At the transition-state theory on r2SCAN+rVV10 level, the reaction SbH3(g) → SbH2* + H* (dissociative adsorption; SbH2 goes to the In atom and H to the As atom) at two bonded surface atoms (bare In and bare As) on clean InAs(110) (1.57 nm² cell) (remark: this method missed its lab check on barriers) shows a log10 of the rate of crossing the barrier in s⁻¹ (from the gas at 1 Torr, per free site, 400 °C) of -0.6, a log10 of the rate of crossing the barrier in s⁻¹ (from the gas at 1 Torr, per free site, 550 °C) of 0.1, a log10 of the rate of crossing the barrier in s⁻¹ (from the gas at 1 Torr, per free site, 700 °C) of 0.6, a log10 of the rate constant of crossing the barrier in s⁻¹ (from the adsorbed state, 400 °C) of 5.5, a log10 of the rate constant of crossing the barrier in s⁻¹ (from the adsorbed state, 550 °C) of 6.8 and a log10 of the rate constant of crossing the barrier in s⁻¹ (from the adsorbed state, 700 °C) of 7.8.
According to HSE06 on r2SCAN geometries, an ordered alloy formed by replacing 1 out of every 8 In atoms with Mg in indium phosphide in #216 (neutral In7MgP8 cell of symmetry F-43m, in tension along [111], other stresses relaxed) (remark: not checked against measurements; a rough estimate, from a coarse k-mesh; earlier instabilities weren't tested) has an ideal tensile strength (estimated at r2SCAN's peak strain) of 12.2 GPa.
At the r2SCAN level, V2AlC in P63/mmc (MAX-phase structure, in shear on (10-10) along [-12-10], other stresses relaxed) shows a true shear stress (at 21% shear strain) of 23.6 GPa, a true shear stress (at 24.5% shear strain) of 24.6 GPa, a true shear stress (at 26.2% shear strain) of 24.5 GPa and a true shear stress (at 28% shear strain) of 23.6 GPa.
According to RPBE//rev-vdW-DF2, MoO₂Br₂(a) → MoOBr₂(a) + O(a) on the Mo(110) surface with a preadsorbed silicon density of 10.7 atoms/nm² (1.12 nm² cell) has an energy of the transition state relative to the gas-phase reactant of 0.41 eV.
At the r2SCAN level, an excess bromine atom in a-TiSi (in one cell, at the highest saddle of the easiest endless path, with nearby atoms Ti 2.42, Ti 2.52, Ti 2.55, Si 2.56, Ti 2.56, Si 2.77, Ti 2.77 Å away, without zero-point energy) (remark: not checked against measurements; an unconverged hop may be higher; the chain of hops may not join up in DFT; for H in metallic glasses such barriers are mostly above the measured ones; a learned potential made the glass) shows an activation energy of permeation (per atom, from Br2 gas) of 2.97 eV.
At the LDA level, TiO₂:Zn,Ta (rutile, 4 Zn_Ti + 8 Ta_Ti in 12 f.u.) (lowest arrangement found, stress-free, space group P42/mnm, the ideal rutile cell's axes a ≤ b, single domain at 0 K and fixed strain) (remark: the same calculation in r2SCAN+rVV10 missed its lab check; undoped rutile TiO2 comes out much too soft) shows a mean static permittivity of 35.7, a static permittivity along a of 36.0, a static permittivity along b of 36.0 and a static permittivity along c of 35.1.
According to ωB97X-D3(BJ), the gas-phase proton-transfer reaction SiBr(OH)₃ + H₂O → Si(OH)₄ + HBr has a Si-Br distance (reacting bond in the first reactant) of 2.22 Å, a Si-Br Mayer bond order (reacting bond in the first reactant) of 1.10, a Hirshfeld charge on the Si in the first reactant of 0.51 e, a H-O distance (reacting bond in the second reactant) of 0.96 Å and a H-O Mayer bond order (reacting bond in the second reactant) of 1.00.
At the ωB97M-V/SMD//B3LYP-D4 level, the first transition state in the aqueous cleavage of the Si-O bond of Si(OH)2-O in the ring Si(OH)2O(SiH2O)3 (a cluster model of SiO2) by water (helped by NH3) (3 further explicit waters, etchant at 1 mol/L, associative path; at this point: Si-O forms and H transfer) shows a Si-O Wiberg bond order (bond to the leaving group) of 0.57, an intrinsic atomic orbital charge on the central Si of 1.86 e, an intrinsic atomic orbital charge on the leaving O of -1.02 e and a Si-O Wiberg bond order (forming bond) of 0.40.